Calculated properties

formula & system & theory & γ$_{surf}$ [J/m2] \\
\hline
hexagonal H$_{3}$HoO$_{3}$ (0001) surface & 3.5 Å film & PBEsol+SOC & 0.33 \\